Simulation summary

Task: estimate the r2SCAN+rVV10//rev-vdW-DF2 result for the reaction Ir(EtCp)(cod)* → Ir(cyclo[C(CHCH3)CHCHCHCH])(cod)* + H* on Ir(211) precovered with 5.5 H per nm² (1.82 nm² cell, cod: 1,5-cyclooctadiene) (remark: the same calculation in rev-vdW-DF2 missed its lab check on clean surfaces' barriers; any barrier to entering the layer is left out).
Answer: saddle-point energy with respect to the gaseous reactant -3.09 eV

Task: estimate the r2SCAN+rVV10//rev-vdW-DF2 result for CH₃CH₂I* → CH₂CH₂I* + H* on acac-precovered Rh(111) (1.9 acac/nm²) (1.57 nm² cell, acac: acetylacetonate) (remark: the same calculation in rev-vdW-DF2 missed its lab check on clean surfaces' barriers; any barrier to entering the layer is left out; the slab's lower magnetic state isn't used).
Answer: saddle-point energy with respect to the gaseous reactant -0.45 eV

Task: estimate the optB88-vdW//rev-vdW-DF2 result for the reaction BH3* → BH2* + H* on Mo(110) precovered with 2.3 (Cp) per nm² (1.75 nm² cell) (remark: the same calculation in rev-vdW-DF2 missed its lab check on clean surfaces' barriers; the barrier may be too high, as the path starts above the reactants' lowest state; any barrier to entering the layer is left out).
Answer: saddle-point energy with respect to the gaseous reactant -2.48 eV

Task: estimate the optB88-vdW//rev-vdW-DF2 result for the reaction Ru(dmbd)(CO)3* → Ru(dmbd)(CO)2* + CO* on Ru(0001) precovered with 7.5 NH per nm² (1.59 nm² cell, dmbd: 2,3-dimethylbutadiene) (remark: the same calculation in rev-vdW-DF2 missed its lab check on clean surfaces' barriers; the layer has a lower arrangement that the search missed).
Answer: saddle-point energy with respect to the gaseous reactant -2.59 eV and difference in gas-referenced transition-state energy between the covered and clean surfaces (covered − clean) 0.77 eV

Q: What does r2SCAN+rVV10//rev-vdW-DF2 give for the reaction SiHCl3* → SiHCl2* + Cl* on Co/Si-terminated CoSi(100) precovered with 20.5 Co per nm² (1.17 nm² cell) (remark: the same calculation in rev-vdW-DF2 missed its lab check on clean surfaces' barriers; the energy of spin polarization is rev-vdW-DF2's; the slab's lower magnetic state isn't used; further bonds break past the saddle)?
A: The saddle-point energy with respect to the gaseous reactant is -0.83 eV.

Q: What does optB88-vdW//rev-vdW-DF2 give for the reaction Al(N(CH3)2)3* → Al(N(CH3)2)2* + N(CH3)2* on Al-terminated θ-CuAl2(001) precovered with 2.2 dmap per nm² (1.83 nm² cell, dmap: 1-dimethylamino-2-propoxide) (remark: the same calculation in rev-vdW-DF2 missed its lab check on clean surfaces' barriers; the surface itself rearranges; the layer rearranges into a higher form than its reference, and a lower one may exist; any barrier to entering the layer is left out)?
A: The saddle-point energy with respect to the gaseous reactant is -0.45 eV.